DFT results

With PBE, we obtain for a two-dimensional (2D) nanosheet of BiSbIBr5 (in-plane ε_xx = ε_yy = +0.75%) (remark: doubtful) an EA of 4.37 eV. With PBEsol, we obtain for InGaPAs [I212121] (-1% uniaxial strain along [010]) a harmonic average of the effective mass of holes over crystal directions of 0.074 m_e, an E_strain of 0.516 meV atom⁻¹ and an applied uniaxial stress (σ > 0 for tension) of -0.646 GPa. With LDA, we obtain for CsCl-type TlCl (remark: without LO-TO splitting) a top zone-centre optical mode of 64 cm^-1. Measurements on it find a zone-centre TO phonon of 63 cm⁻¹ (infrared reflectivity oscillator fit). Calculations on YLaO3 [C2/m, #12] ((001) biaxial strain, ε = -3%) with r2SCAN yield an electron effective mass m* of 1.33 m_e. With rVV10, we obtain for SnGe4SeTe4 [Cm, #8] ((100) biaxial strain, ε = -3%) a mean atomic volume of 29.2 Å^3/atom. With r2SCAN, we obtain for CrMoSb4 [P2/m, #10] a net magnetization of 0.00 μB per atom. With revPBE, we obtain for Zn3S2Se [Imm2, #44] ((010) biaxial strain, ε = -3%) a theoretical E_gap of 1.80 eV. Calculations on KLaHf2O6 [Amm2] (started as Amm2) with PBE yield a unit-cell edge length a of 8.299 Å, a lattice parameter b of 5.811 Å, a length of lattice vector c of 5.848 Å, a mass density of 7.430 g/cc, an average distance from each atom to its closest neighbor of 2.192 Å and a minimum distance from Hf to any other atom of 2.049 Å. With HSE06@PBE, we obtain for a two-dimensional (2D) nanosheet of Pb3GeSe4 a theoretical direct gap E_g,dir of 1.475 eV. Calculations on Pb2SnLa [P4/mmm, #123] with r2SCAN yield a bulk modulus B of 54 GPa. Calculations on NiPt5Ge3Si [Amm2, #38] with PBE yield a mean atomic volume of 16.0 Å^3/atom. Calculations on Nb2Cr2SrO9 [Cmc21, #36] with PBE+U yield a largest local spin magnetic moment μ_spin of 2.980 μB. Calculations on AlGa3As3Sb [P3m1, #156] with PET-OMat-S (machine-learned potential) yield an enthalpy of formation of -0.26 eV per atom. With r2SCAN+rVV10, we obtain for PtHfSe2Te2 [Pm, #6] (remark: doubtful: it includes the strain energy of another functional's geometry) an enthalpy of formation of -0.75 eV per atom. Calculations on Ge3C [P3m1, #156] with r2SCAN+rVV10 yield a mean atomic volume of 17.1 Å^3/atom. Calculations on Bi3Sr2Ba3 [P-4m2, #115] with PBE+D3(BJ) yield an enthalpy of formation of -0.67 eV per atom. With PET-OMat-S (machine-learned potential), we obtain for Mn3Nb3Li4Te2O16 [Cm, #8] (uniaxial ε_[010] = +2.4%, ε_⊥ = 0) (remark: not the ground state) an E_strain of 3.632 meV atom⁻¹ and an applied uniaxial stress (σ > 0 for tension) of 3.697 GPa. With PBE, we obtain for La2MnSiO6 [P-1] (remark: not the ground state; doubtful) a harmonic average of the effective mass of holes over crystal directions of 1.738 m_e. Calculations on a two-dimensional (2D) nanosheet of AlBN2 with HSE06@PBE yield a theoretical direct gap E_g,dir of 4.639 eV. With PBE, we obtain for Bi2TiZr2Mg [Immm, #71] ((001) biaxial strain, ε = +2%) a unit-cell edge length a of 4.253 Å, a lattice parameter b of 4.535 Å, a length of lattice vector c of 14.73 Å, a mass density of 7.864 g/cc, an average distance from each atom to its closest neighbor of 3.011 Å and a shortest center-to-vertex distance in the Ti coordination polyhedron of 3.091 Å. With PBE, we obtain for MnFe3 [P4/mmm] (remark: doubtful: it includes the strain energy of another functional's geometry) an enthalpy of formation of 0.07 eV per atom. With GFN1-xTB (tight binding), we obtain for Ga7P2As5 [R3m, #160] a mean atomic volume of 23.5 Å^3/atom. Calculations on MoW2VS8 [P3m1, #156] with TPSS yield a theoretical E_gap of 0.00 eV. With SevenNet-l3i5+D3(BJ) (machine-learned potential), we obtain for Zn3PbSe2Te2 [Cm, #8] ((010) biaxial strain, ε = -2.4%) an E_strain of 5.239 meV atom⁻¹ and a ⟨σ_∥⟩ (tension positive) of -1.201 GPa.